Computed values

Q: What does DFT (r2SCAN) give for Y replacing Hf adjacent to Lu replacing Hf in monoclinic HfO2 (space group P21/c) (charge state 0) (remark: such values missed their lab check, which had only other elements)?
A: The defect-induced change in the 4f binding energy of one hafnium atom 4.2 Å from the center of the defect (initial-state model, relative to the perfect crystal) is 0.23 eV, the average initial-state Hf 4f core-level shift (CLS, binding-energy scale) from pristine bulk for 2 atoms in the shell 4.5 Å from the defect center, lower in value of the shell's 2 environments is -0.01 eV and the Hf 4f BE shift vs. defect-free bulk in the initial-state approximation (single atom 4.5 Å from the defect centre, higher-valued of 2 environments at this distance) is 0.19 eV.